Computed values

Within r2SCAN meta-GGA, magnesium and hafnium co-doped AlN, hexagonal BN-like polymorph with planarity enforced, 16.7% and 16.7% of cation sites respectively (lattice-matched in plane to wurtzite (0001), biaxially strained by +3%, one SQS supercell (Al32Mg8Hf8N48)) (remark: not checked against measurements) is found to have a ΔE relative to the wurtzite film of 93.1 meV per formula unit.
Within DFT (PBEsol), layered hexagonal (held flat) GaN with Mg on 16.7% of the cation sites and Ti on 16.7% of the cation sites (clamped to the wurtzite phase's (0001) plane at 0% biaxial strain, one quasi-random Ga32Mg8Ti8N48 cell) (remark: not checked against measurements) is found to have a ΔE relative to the wurtzite film of 351.6 meV per formula unit.
Within DFT-LDA, magnesium and titanium co-doped GaN, hexagonal BN-like polymorph with planarity enforced, 8.33% and 8.33% of cation sites respectively (lattice-matched in plane to wurtzite (0001), biaxially strained by 0%, one SQS supercell (Ga40Mg4Ti4N48)) (remark: not checked against measurements) is found to have a ΔE relative to the wurtzite film of 450.7 meV per formula unit.
Within DFT (PBEsol), layered hexagonal (held flat) AlN with Y on 33.3% of the cation sites (clamped to the wurtzite phase's (0001) plane at -3% biaxial strain, one quasi-random Al32Y16N48 cell) (remark: not checked against measurements) is found to have a ΔE relative to the wurtzite film of 459.8 meV per formula unit.
Within HSE06 on r²SCAN+rVV10 geometries, magnesium and silicon co-doped AlN, hexagonal BN-like polymorph with planarity enforced, 8.33% and 8.33% of cation sites respectively (lattice-matched in plane to wurtzite (0001), biaxially strained by +2%, one SQS supercell (Al40Mg4Si4N48)) (remark: not checked against measurements) is found to have a ΔE relative to the wurtzite film of 274.5 meV per formula unit.
Within r²SCAN+rVV10, AlN in the layered hexagonal phase constrained flat, with anion-site O at 6.25% and compensating cation vacancies at 2.08% of cation sites (clamped to the wurtzite phase's (0001) plane at -2% biaxial strain, Al47N45O3 cell) (remark: not checked against measurements) is found to have a ΔE relative to the wurtzite film of 566.6 meV per formula unit.
h-BN-like ZnO with 8.33% Be substitution on the cation sublattice, layers constrained to be planar (lattice-matched in plane to wurtzite (0001), biaxially strained by 0%, one SQS supercell (Zn44Be4O48)) was studied in HSE06 on r²SCAN+rVV10 geometries (remark: not checked against measurements), where its ΔE relative to the wurtzite film equals 264.2 meV per formula unit.
magnesium and zirconium co-doped AlN, hexagonal BN-like polymorph with planarity enforced, 16.7% and 16.7% of cation sites respectively (lattice-matched in plane to wurtzite (0001), biaxially strained by +1%, one SQS supercell (Al32Mg8Zr8N48)) was studied in r2SCAN meta-GGA (remark: not checked against measurements), where its ΔE relative to the wurtzite film equals 202.5 meV per formula unit.
Within HSE06 on r²SCAN+rVV10 geometries, layered hexagonal (held flat) AlN with Zn on 16.7% of the cation sites and Zr on 16.7% of the cation sites (clamped to the wurtzite phase's (0001) plane at -1% biaxial strain, one quasi-random Al32Zn8Zr8N48 cell) (remark: not checked against measurements) is found to have a ΔE relative to the wurtzite film of 373.3 meV per formula unit.
Within DFT-LDA, calcium and zirconium co-doped AlN, hexagonal BN-like polymorph with planarity enforced, 8.33% and 8.33% of cation sites respectively (lattice-matched in plane to wurtzite (0001), biaxially strained by -3%, one SQS supercell (Al40Ca4Zr4N48)) (remark: not checked against measurements) is found to have a ΔE relative to the wurtzite film of 558.3 meV per formula unit.
Within r²SCAN+rVV10, zinc and titanium co-doped GaN, hexagonal BN-like polymorph with planarity enforced, 16.7% and 16.7% of cation sites respectively (lattice-matched in plane to wurtzite (0001), biaxially strained by +2%, one SQS supercell (Ga32Zn8Ti8N48)) (remark: not checked against measurements) is found to have a ΔE relative to the wurtzite film of 311.2 meV per formula unit.
Within r²SCAN+rVV10, h-BN-like ZnO with 8.33% Ca substitution on the cation sublattice, layers constrained to be planar (lattice-matched in plane to wurtzite (0001), biaxially strained by -1%, one SQS supercell (Zn44Ca4O48)) (remark: not checked against measurements) is found to have a ΔE relative to the wurtzite film of 262.8 meV per formula unit.
h-BN-like ZnO with 8.33% Cd substitution on the cation sublattice, layers constrained to be planar (lattice-matched in plane to wurtzite (0001), biaxially strained by +2%, one SQS supercell (Zn44Cd4O48)) was studied in DFT-LDA (remark: not checked against measurements), where its ΔE relative to the wurtzite film equals 162.5 meV per formula unit.
Within HSE06 on r²SCAN+rVV10 geometries, magnesium and silicon co-doped GaN, hexagonal BN-like polymorph with planarity enforced, 8.33% and 8.33% of cation sites respectively (lattice-matched in plane to wurtzite (0001), biaxially strained by -2%, one SQS supercell (Ga40Mg4Si4N48)) (remark: not checked against measurements) is found to have a ΔE relative to the wurtzite film of 646.3 meV per formula unit.
calcium and titanium co-doped AlN, hexagonal BN-like polymorph with planarity enforced, 8.33% and 8.33% of cation sites respectively (lattice-matched in plane to wurtzite (0001), biaxially strained by +1%, one SQS supercell (Al40Ca4Ti4N48)) was studied in r²SCAN+rVV10 (remark: not checked against measurements), where its ΔE relative to the wurtzite film equals 296.9 meV per formula unit.
magnesium and hafnium co-doped AlN, hexagonal BN-like polymorph with planarity enforced, 8.33% and 8.33% of cation sites respectively (lattice-matched in plane to wurtzite (0001), biaxially strained by +2%, one SQS supercell (Al40Mg4Hf4N48)) was studied in r2SCAN meta-GGA (remark: not checked against measurements), where its ΔE relative to the wurtzite film equals 199.4 meV per formula unit.
Within HSE06 on r²SCAN+rVV10 geometries, h-BN-like ZnO with 25% Be substitution on the cation sublattice, layers constrained to be planar (lattice-matched in plane to wurtzite (0001), biaxially strained by -3%, one SQS supercell (Zn36Be12O48)) (remark: not checked against measurements) is found to have a ΔE relative to the wurtzite film of 261.2 meV per formula unit.